* rutile TiO2 (space group P42/mnm): Buckingham (force field) relative energy vs. the P63/mmc polymorph -504.1 meV per atom
* Ni2In (space group Cmcm): HSE06 hybrid DFT (remark: doubtful: it includes the strain energy of another functional's geometry) relative energy vs. the P63/mmc polymorph -6.31 meV per atom
* HfSb (space group R3m): PET-OMat-S (machine-learned potential) relative energy vs. the P63/mmc polymorph 35.31 meV per atom
* palladium monotelluride (PdTe) (space group F-43m): AM05 (remark: doubtful: it includes the strain energy of another functional's geometry) relative energy vs. the P63/mmc polymorph 255.3 meV per atom